| formula | space group | system | functional | remark | γ<sub>surf</sub> [J/m2] |
|---|---|---|---|---|---|
| Tl2ZrSe3 | P21/m | (010) surface, 8.0 Å film | DFT-r2SCAN | - | 0.31 |
| SrCa4S5 | C2/m | (100) surface, 17.5 Å film | DFT-r2SCAN | - | 1.32 |
| Sc<sub>5</sub>PtAu<sub>4</sub> | P4/mmm | (101) facet, 13.2 Å slab | MACE-MPA-0 (machine-learned potential) | - | 1.24 |
| Zr<sub>3</sub>NbC<sub>2</sub>N<sub>2</sub> | R-3m | (11-20) facet, 6.4 Å slab | HSE12 | doubtful: it includes the strain energy of another functional's geometry | 3.25 |
| Hf4CuGa | P4/mcc | (101) surface, 8.1 Å film | DFT-r2SCAN | - | 1.91 |
| PtAuAg<sub>2</sub> | C2/m | (010) facet, 7.1 Å slab | EAM (force field) | - | 1.41 |
| NiCu | C2/m | (001) surface, 17.0 Å film | EAM (force field) | - | 1.73 |
| NiZnAl<sub>4</sub> | I4<sub>1</sub>/amd | (110) facet, 8.2 Å slab | DFT-PBEsol | - | 1.45 |
| FeBi<sub>2</sub>F<sub>8</sub> | C2/m | (110) facet, 11.5 Å slab | DFT-PBEsol | - | 0.50 |
| Ga<sub>2</sub>BN<sub>3</sub> | Imm2 | (100) facet, 4.4 Å slab | DFT-HSE06 | doubtful: it includes the strain energy of another functional's geometry | 1.71 |
| MgAg<sub>2</sub>Cu | I-4m2 | (100) facet, 5.9 Å slab | DFT-PBEsol | - | 1.18 |
| Nb<sub>8</sub>Ir | I4/mmm | (100) facet, 19.4 Å slab | DFT-PBEsol | - | 3.03 |